hydroxylated α-cristobalite SiO₂(101) (single silanols, 4.9 OH/nm²), band of the O-H stretch of hydrogen-bonded OH bonded to Si and Zr (one mode per cell) at the reacting site after the step O-SiMe3* + ZrCl4 → O-ZrCl3* + SiMe3Cl (earlier: SiMe3(NMe2) binds at O-H and loses NMe2 as HNMe2), computational cell 1.6 nm² in area
functional: DFT (PBEsol)
remark: the product may have lower forms
mean bond distance of the stretching bonds: 0.996 Å

TaN (tantalum(III) nitride) (space group P6̄m2, hexagonal), Cr_Ta center
functional: optB86b-vdW on r2SCAN geometries
atomic magnetic moment of chromium: 1.06 μB

amorphous In-Ga oxide (In:Ga = 1:2), O atom (bonded to 1 In and 2 Ga; 3.04 Å from the defect) at an O vacancy (charge +2; the missing O was bonded to 1 In and 2 Ga; nearest metals Ga at 2.1 Å, Ga at 2.4 Å, Ga at 2.8 Å, In at 3.2 Å and Ga at 3.4 Å)
functional: DFT (r2SCAN)
remark: not checked against measurements; a learned potential made the glass; includes a lasting rearrangement of the glass; without the cell's charged background, about 0.2 eV higher per unit of positive charge; with the core hole its sign may differ
initial-state O 1s core-level shift (CLS) from the mean O binding energy in the defect-free film: 0.19 eV
initial-state contribution to the O 1s binding energy shift, referenced to the same atom with no defect present: -0.02 eV

monoclinic ZrO2 (space group P21/c), C on O's site next to Si on Zr's site, charge +3, at a 3-fold site of O, C1 symmetry, local vibrational mode: the 2nd highest of 3, mainly a stretch of O-C
functional: DFT (r2SCAN)
remark: its lab check passed, but had no case like this
ω_harm: 1079 cm^-1
harmonic LVM frequency (defect carbon as ¹³C instead of ¹²C): 1051 cm^-1
harmonic frequency with the defect's ²⁸Si replaced by ³⁰Si: 1078 cm^-1
harmonic wavenumber after ¹⁶O → ¹⁸O isotopic substitution of one oxygen atom 1.38 Å from the defect's carbon: 1065 cm^-1